First-principles data

Task: estimate the r²SCAN result for monoclinic Zn2Zr3 (C2/m, no. 12).
Answer: ε′(633 nm) 2.7 and imaginary part of the dielectric function at 633 nm 24

Task: estimate the r²SCAN result for tetragonal BiSc5Zn2 (I4/mcm, no. 140).
Answer: ε′(633 nm) -2.2 and imaginary part of the dielectric function at 633 nm 11

Task: estimate the r²SCAN result for monoclinic La4O2Se3 (C2/m, no. 12).
Answer: ε′(633 nm) 2.1 and imaginary part of the dielectric function at 633 nm 1.9

Task: estimate the r²SCAN result for rhombohedral AgAlAu4Sc2 (R-3m, no. 166).
Answer: ε′(633 nm) -9.3 and imaginary part of the dielectric function at 633 nm 7.2

Q: What does r²SCAN give for tetragonal Au2Ta3 (I4/mmm, no. 139)?
A: The ε′(633 nm) is 8.6 and the imaginary part of the dielectric function at 633 nm is 22.

Q: What does r²SCAN give for MgZr4Se8 (C2/m)?
A: The ε′(633 nm) is 12 and the imaginary part of the dielectric function at 633 nm is 7.5.

Q: What does r²SCAN give for orthorhombic AuPdTa (Imm2, no. 44)?
A: The ε′(633 nm) is 2.5 and the imaginary part of the dielectric function at 633 nm is 22.

Q: What does r²SCAN give for cubic Ni5Sc (F-43m, no. 216)?
A: The ε′(633 nm) is -10 and the imaginary part of the dielectric function at 633 nm is 24.